Simulation summary

Crystal, Case, Functional, Remark, "Core-level O 1s binding energy (from the vacuum level of the adsorbate-free surface, calibrated to one measured line) [eV]", Core-level O 1s binding-energy shift (relative to the substrate's own line) [eV]
a-SiO2 with F coverage of 4.1 nm⁻², "O atom (bonded to H and P; donating an H bond to O) of intact adsorbed BuPO3H2, coverage 0.69 per nm²", PBEsol ΔSCF on r2SCAN+rVV10 geometries, "its lab check passed, but had no case like this; one small patch, and a learned potential made the glass; the surface is metastable, as it has a lower form", 539.68, 0.91
amorphous HfO2 with 6.7 OH groups/nm², "surface O atom (bonded to H, and to Si of the adsorbate; accepting an H bond from O, donating an H bond to O; 0.8 Å below the adsorbate-free surface's top heavy atom) beside reacted SiH2 (turned into H3OSi (with OH from the slab, on O)), coverage 0.84 per nm²", HSE06 ΔSCF on r2SCAN+rVV10 geometries, "its lab check passed, but had no case like this; one small patch, and a learned potential made the glass; other products may be lower", 536.23, 1.88